Computed values

* Se on Sn's site in free-standing monolayer 1T-SnSe2: HSE06 hybrid DFT (remark: one charge is never the lowest in HSE06 (negative U); an unsure charge correction; a charge is only barely stable; such values missed their lab check) (+/2+) defect level above the top of the valence band 0.24 eV, (+/2+) defect level below the bottom of the conduction band 1.28 eV, Fermi-level position of the +2/+1 charge-state transition, with the vacuum level as zero -6.34 eV
* reaction AsI(g) → As(g) + I(g): PBE0-D3(BJ)//ωB97X-D3(BJ) (remark: not checked against measurements) bond strength (BDE, 0 K) 2.22 eV
* amorphous Si3N4 surface with 4.3 NH2 nm⁻² and 4.3 NH nm⁻², reaction [C2F3O2]* + MoCl5 → Cl* + [C2F3O2]MoCl4 at a full inhibitor layer of CF3COOH (bound by CF3COOH + NH2* → C2O2F3* + NH3; 3.4 per nm²), lateral cell area: 1.16 nm²: r²SCAN+rVV10 (remark: not checked against measurements; its edge-sharing tetrahedra may be unusually reactive; one patch of a glass that a learned potential made; the slab has a lower form) saddle-point energy relative to the isolated reactants 1.37 eV, activation barrier from the adsorbed state 2.07 eV, reaction energy with the products still adsorbed, referenced to the separated reactants -0.22 eV, reaction energy including product desorption, relative to the separated reactants 0.25 eV
* amorphous HfO2 with 6.7 OH per nm², reaction O-H* + HfCp2Me2 → O-Hf(C5H5)2Me* + CH4 (HfCp2Me2 = bis(cyclopentadienyl)dimethylhafnium) at a full inhibitor layer of butanethiol (bound by BuSH + OH* → C4H9S* + H2O; 3.3 per nm²), 1.19 nm² cell: rev-vdW-DF2//r²SCAN+rVV10 (remark: not checked against measurements; a spectator ligand has slipped on or left its metal; a surface atom is drawn up, over an unknown barrier; an unconfirmed saddle; one patch of a glass that a learned potential made) saddle-point energy relative to the isolated reactants 1.65 eV, activation barrier from the adsorbed state 2.26 eV, ΔE_TS = E_TS(with inhibitor) − E_TS(without inhibitor), best site on each surface 1.92 eV
* an isolated pair of neutral Be and Xe atoms, lowest electronic state found, relative to the separate atoms: scalar-relativistic CCSD(T) (remark: not checked against measurements; less sure, as one determinant describes the pair poorly) E_int at R = 0.5 Å 513.3 eV
* amorphous-phase Al2SiO5, reaction Si-O + NH3 → Si-NH2 + H-O of one molecule with one Si-O bond, one typical site, d(Si–O) = 1.57 Å, ∠Si–O–Al = 162°, attacked Si coordination 4 O, leaving O coordination 1 Si + 1 Al: r²SCAN on r²SCAN+rVV10 geometries (remark: the same calculation in r2SCAN+rVV10 missed its lab check on reaction energies; a learned potential made the glass; other bonds change too; the search is unsure in glasses with a metal; the attacked bond doesn't fully break) ΔE_r with respect to the isolated gas molecule and the empty glass host (exothermic if < 0) 1.18 eV
* an O vacancy in amorphous In-Ga-Zn oxide (In:Ga:Zn = 1:1:2), 162-atom sample no. 5: HSE06 hybrid DFT (remark: a learned potential made the glass; not checked against measurements; the RPA puts such levels lower in energy) defect level +2/0 below E_C (positive = below the CBM), with each charge state at its minimum-energy site 0.18 eV
* InGaZnO4 with an amorphous structure, Zn atom (bonded to 4 O; 3.91 Å from the defect) at an O vacancy holding one H (charge +1; as H on metal; the missing O was bonded to 1 In and 3 Ga; nearest metals Ga at 2.0 Å, Ga at 2.3 Å, Ga at 2.4 Å, In at 2.5 Å and Ga at 3.7 Å): r2SCAN meta-GGA (remark: not checked against measurements; a learned potential made the glass; without the cell's charged background, about 0.2 eV higher per unit of positive charge; with the core hole its sign may differ) Zn 1s binding energy shift in the initial-state approximation, relative to the Zn mean in the pristine film 0.29 eV, Zn 1s BE shift (initial state only, same atom, defective minus pristine) 0.19 eV
* clean RuAl(110) surface, surface Ru atom (bonded to H, 6 Al and 4 Ru, and to C of the adsorbate; 0.1 Å above the adsorbate-free surface's top heavy atom) beside intact adsorbed HCHO, coverage = 1.00/nm2: RPBE ΔSCF on r²SCAN+rVV10 geometries (remark: its lab check passed, but had no case like this) ΔE_B(Ru 3d5/2) relative to the substrate line 0.20 eV
* gas-phase ion-pair dissociation e⁻ + CH3 → CH2⁺ + H⁻ + e⁻: CCSD(T)//ωB97X-D3(BJ) (remark: not checked against measurements) thermochemical onset at 0 K 14.32 eV
* gaseous GaCl2(NCO): PBE0-D3(BJ) electric dipole moment 0.83 D, highest occupied molecular orbital eigenvalue, ε_HOMO -9.25 eV, calculated frontier orbital energy gap 7.31 eV, zero-point vibrational energy 42.4 kJ mol⁻¹, standard absolute molar entropy, 298 K 373 J/(mol K), strongest IR band position (harmonic) 2355 cm⁻¹
* non-crystalline In–Ga–Zn oxide with [In]:[Ga]:[Zn] = 3:1:2, Zn atom (neighbours O at 1.91, 2.01 and 2.05 Å; H at 1.67 Å; nearest metal Zn at 2.66 Å; 1.67 Å from the defect) at an O vacancy holding one H (charge -1; as H on metal; the missing O was bonded to 2 In and 2 Zn; nearest metals In at 1.3 Å, In at 1.7 Å, In at 2.8 Å, Zn at 3.8 Å and Ga at 3.8 Å): HSE06 on r²SCAN geometries (remark: such values missed their lab check; a learned potential made the glass; metals trap two of the electrons, and in HSE06 such forms are almost never as stable as charge +1; the sign means little, as η is near 1) ⁶⁷Zn quadrupolar coupling constant C_Q -22.3 MHz, quadrupolar asymmetry 0.92